At the WC level, Ca2CrO4 (I4/mmm) shows a N(E) within ~0.2 eV of EF of 0.345 states/eV per atom, a spin polarization near the Fermi level of 89.54 % and a maximum spin magnetic moment on a single atom of 1.671 μ_B.
According to vdW-DF, WNbSe4 (Pm) has a N(E) within ~0.2 eV of EF of 0.582 states/eV per atom.
According to HSE06, Pb2CSn (Ama2) (+1% (001) biaxial strain) has a N(E) within ~0.2 eV of EF of 0.276 states/eV per atom.
At the HSE12s level, Li8Ge (I4/mmm) shows a N(E) within ~0.2 eV of EF of 0.271 states/eV per atom.
At the PBEsol level, Cu2Ni7 (P-31m) (at 4 GPa) shows a N(E) within ~0.2 eV of EF of 1.463 states/eV per atom, a spin polarization near the Fermi level of -73.58 % and a maximum spin magnetic moment on a single atom of 0.553 μ_B.
According to LDA, NiV7 (Im-3m) has a N(E) within ~0.2 eV of EF of 1.147 states/eV per atom.
At the PBEsol level, Mn2GdSi2 (I4/mmm) (+0.8% (001) biaxial strain) shows a N(E) within ~0.2 eV of EF of 0.546 states/eV per atom, a spin polarization near the Fermi level of -11.52 %, a maximum spin magnetic moment on a single atom of 6.767 μ_B, an E(ε) − E(0) of 1.438 meV per atom and an average in-plane stress (tensile positive) of 1.863 GPa.
At the PBEsol level, gadolinium dicarbide (C2/c) shows a N(E) within ~0.2 eV of EF of 0.316 states/eV per atom, a spin polarization near the Fermi level of -23.59 %, a shear modulus (VRH average) of 46.94 GPa, an aggregate Young's modulus Y (VRH) of 121.7 GPa, a maximum spin magnetic moment on a single atom of 6.840 μ_B and a Poisson's ratio (Voigt–Reuss–Hill average) of 0.296.
At the PBEsol level, La2FeO4 (I4/mmm) shows a N(E) within ~0.2 eV of EF of 0.323 states/eV per atom, a spin polarization near the Fermi level of -42.29 % and a maximum spin magnetic moment on a single atom of 2.574 μ_B.
At the HSE03+SOC level, Al4Pd2CaSrSi2 (C2) (+2.4% biaxial strain in (100), no Poisson relaxation) shows a N(E) within ~0.2 eV of EF of 0.249 states/eV per atom.
At the r2SCAN level, In2Mg2O3Te2 (P-3m1) (remark: doubtful) shows a N(E) within ~0.2 eV of EF of 0.252 states/eV per atom.
At the LDA level, β-Ni4Mo shows a N(E) within ~0.2 eV of EF of 0.986 states/eV per atom.